Crystal	Space group	Case	Functional	Remark	a<sub>iso</sub>(¹⁰⁷Ag) [MHz]	Silver-107 anisotropic hyperfine interaction parameter b (with A∥ = a + 2b) [MHz]
wurtzite ZnO	P63mc	Ag on Zn's site, charge +1, spin 1, about Cs symmetry, nucleus: Ag with 4 O at 2.08 to 2.13 Å, part of the defect and with the most spin	PBEsol on HSE06 geometries	transition-metal guests' couplings missed their lab check; the orbital term is left out, and may be large	27.9	-2.95
diamond cubic Si	-	substitutional silver atom, charge 0, spin 1/2, about Cs symmetry, nucleus: Ag with 4 Si at 2.45 to 2.48 Å, part of the defect, 2.47 Å from the atom with the most spin	PBEsol on HSE06 geometries	transition-metal guests' couplings missed their lab check; not the lowest state that a search found; not HSE06's ground state; may be spin-contaminated; sensitive to the k-mesh; rough, as it's sensitive to the k-mesh	6.89	23.4